First-principles data

The Na$_{\mathrm{Sr}}$ defect in cubic SrTiO$_{3}$ was studied in HSE06 hybrid DFT (remark: the host's gap is unsure; not checked against measurements), where its transition level above valence band (+1/-1) equals 0.63 eV and its transition level below conduction band (+1/-1) equals 2.70 eV.
The Cu$_{\mathrm{i}}$ defect in 2H-MoSe$_{2}$ was studied in HSE06 hybrid DFT (remark: a lower state may be missing; a less sure level; may be too deep; less sure for a partly filled d or f shell; this method missed its lab check), where its transition level above valence band (+1/0) equals 1.17 eV and its transition level below conduction band (+1/0) equals 0.24 eV.